First-principles data

BiTe2 [C2/m, monoclinic], 2D form, 3 layers
functional: TM
EA: 3.91 eV

Cd4HgS3Te2 [Cm], (010) surface, 4.3 Å film
functional: hybrid DFT (HSE06)
EA: 3.37 eV

La4N2O3 [C2/m, monoclinic], (010) slab, 7.3 Å film
functional: EV93
EA: 1.57 eV

AgGaTe2 (silver gallium telluride) [P2_1/c, monoclinic], (010) slab, 12.2 Å film
functional: DFT (LDA)
EA: 4.39 eV

Fr2NbSeBr5 [I4mm, tetragonal], (100) slab, 11.3 Å film
functional: DFT-PBEsol
EA: 4.72 eV

CsAuTeSe2 [C2/c, monoclinic], (001) slab, 3.6 Å film
functional: DFT-PBEsol
EA: 3.16 eV

PuOF [P4/nmm], (100) surface, 5.9 Å film
functional: DFT (r2SCAN)
EA: 1.74 eV

NaMg2AlS4 [I-42m], (100) surface, 6.0 Å film
functional: WC
EA: 3.40 eV